{"compound": "bare (001) surface of the monoclinic polymorph of WO3", "system": "ordered monolayer of the thiol C2H6S (R-SH → RS* + H*, R = ethyl, H* on a surface anion)", "method": "BEEF-vdW on rev-vdW-DF2 geometries", "remark": "this kind of calculation missed its lab check; at one density or more, protons moved, so the layer isn't quite the equation's product", "grafting density σ with the lower energy per molecule (tested at 1.84 and 3.69) [molecules/nm²]": 3.69}
{"compound": "bare Cu(111)", "system": "ordered monolayer of the alkyne C14H26 (R-C≡CH → RCC* + ½ H2, R = dodecyl)", "method": "BEEF-vdW on rev-vdW-DF2 geometries", "remark": "this kind of calculation missed its lab check", "molecular areal density of lowest energy per molecule (candidates 3.64, 4.55 and 5.21) [molecules/nm²]": 4.55}
{"compound": "clean tantalum (110) surface", "system": "ordered monolayer of the thiol C8H18S (R-SH → RS* + ½ H2, R = octyl)", "method": "rev-vdW-DF2", "remark": "this kind of calculation missed its lab check", "molecular areal density of lowest energy per molecule (candidates 3.72, 4.35 and 5.21) [molecules/nm²]": 3.72}
{"compound": "bare (-111) surface of the monoclinic polymorph of HfO2", "system": "ordered monolayer of the sulfonic acid C8H18O3S (R-SO3H → RSO3* + H*, R = octyl, H* on a surface anion)", "method": "r²SCAN+rVV10 on rev-vdW-DF2 geometries", "remark": "this kind of calculation missed its lab check", "grafting density σ with the lower energy per molecule (tested at 2.29 and 4.58) [molecules/nm²]": 2.29}
{"compound": "bare anatase TiO2(101)", "system": "ordered monolayer of the carboxylic acid C19H38O2 (R-COOH → RCOO* + H*, R = octadecyl, H* on a surface anion)", "method": "BEEF-vdW on rev-vdW-DF2 geometries", "remark": "this kind of calculation missed its lab check", "molecular areal density of lowest energy per molecule (candidates 2.58, 3.45 and 5.17) [molecules/nm²]": 2.58}
{"compound": "bare Ru(0001)", "system": "ordered monolayer of the thiol C11H22S (R-SH → RS* + ½ H2, R = undec-10-enyl)", "method": "BEEF-vdW on rev-vdW-DF2 geometries", "remark": "this kind of calculation missed its lab check", "molecular areal density of lowest energy per molecule (candidates 3.97, 4.54 and 5.29) [molecules/nm²]": 5.29}
{"compound": "H–Si(100)-2×1 (two H per dimer, one on each Si)", "system": "ordered monolayer of the alkyne C12H5F17 (Si-H* + R-C≡CH → Si-CH=CHR*, R = 1H,1H,2H,2H-perfluorodecyl)", "method": "rev-vdW-DF2", "remark": "this kind of calculation missed its lab check", "grafting density σ with the lower energy per molecule (tested at 2.26 and 3.38) [molecules/nm²]": 2.26}
{"compound": "unfunctionalized Cu2O(111)", "system": "ordered monolayer of the thiol C4H10S (R-SH → RS* + H*, R = butyl, H* on a surface anion)", "method": "r²SCAN+rVV10 on rev-vdW-DF2 geometries", "remark": "this kind of calculation missed its lab check; a non-stoichiometric surface may be more stable; at one density or more, the molecules pull a cation off the surface, and may etch it; at one density or more, includes a rearrangement of the surface", "grafting density σ with the lower energy per molecule (tested at 3.23 and 4.84) [molecules/nm²]": 3.23}
{"compound": "clean molybdenum (110) surface", "system": "ordered monolayer of the thiol C12H10S (R-SH → RS* + ½ H2, R = biphenyl-4-yl)", "method": "rev-vdW-DF2", "remark": "this kind of calculation missed its lab check", "molecular areal density of lowest energy per molecule (candidates 3.58, 4.09 and 4.77) [molecules/nm²]": 3.58}
{"compound": "hydroxylated α-Al2O3(0001), with 15.3 bridging OH per nm²", "system": "ordered monolayer of the aminosilane C6H17NSi (O-H* + R-SiMe2(NMe2) → O-SiMe2R* + HNMe2, R = ethyl)", "method": "rev-vdW-DF2", "remark": "this kind of calculation missed its lab check", "molecular areal density of lowest energy per molecule (candidates 2.04, 2.56 and 3.41) [molecules/nm²]": 2.56}
{"compound": "clean tungsten (110) surface", "system": "ordered monolayer of the thiol C12H10S (R-SH → RS* + ½ H2, R = biphenyl-4-yl)", "method": "r²SCAN+rVV10 on rev-vdW-DF2 geometries", "remark": "this kind of calculation missed its lab check", "molecular areal density of lowest energy per molecule (candidates 3.54, 4.04 and 4.72) [molecules/nm²]": 3.54}
{"compound": "bare rutile SnO2(110)", "system": "ordered monolayer of the thiol C4H10S (R-SH → RS* + H*, R = butyl, H* on a surface anion)", "method": "rev-vdW-DF2", "remark": "this kind of calculation missed its lab check; sensitive to the slab's thickness; at one density or more, the slab's gap closes, so charge may pass between its sides", "molecular areal density of lowest energy per molecule (candidates 2.33, 3.11 and 4.66) [molecules/nm²]": 2.33}
{"compound": "bare wurtzite ZnO(10-10)", "system": "ordered monolayer of the phosphonic acid C7H9O3P (R-PO(OH)2 → RPO3H* + H*, R = benzyl, H* on a surface anion)", "method": "BEEF-vdW on rev-vdW-DF2 geometries", "remark": "this kind of calculation missed its lab check; at one density or more, protons moved, so the layer isn't quite the equation's product", "molecular areal density of lowest energy per molecule (candidates 2.39, 2.98 and 3.98) [molecules/nm²]": 2.39}
{"compound": "bare Au(111)", "system": "ordered monolayer of the carboxylic acid C13H26O2 (R-COOH → RCOO* + ½ H2, R = dodecyl)", "method": "optB88-vdW on rev-vdW-DF2 geometries", "remark": "this kind of calculation missed its lab check; without the herringbone reconstruction", "molecular areal density of lowest energy per molecule (candidates 3.92, 4.58 and 5.49) [molecules/nm²]": 5.49}
{"compound": "clean cobalt (0001) surface", "system": "ordered monolayer of the sulfonic acid C8H18O3S (R-SO3H → RSO3* + ½ H2, R = octyl)", "method": "optB88-vdW on rev-vdW-DF2 geometries", "remark": "this kind of calculation missed its lab check", "molecular areal density of lowest energy per molecule (candidates 3.17, 3.81 and 4.76) [molecules/nm²]": 4.76}
{"compound": "α-cristobalite SiO2(101) surface with 4.9 single silanol groups per nm²", "system": "ordered monolayer of the silanetriol C4H12O3Si (O-H* + R-Si(OH)3 → O-Si(OH)2R* + H2O, R = butyl)", "method": "optB88-vdW on rev-vdW-DF2 geometries", "remark": "this kind of calculation missed its lab check; the silanes aren't cross-linked", "grafting density σ with the lower energy per molecule (tested at 2.45 and 4.9) [molecules/nm²]": 2.45}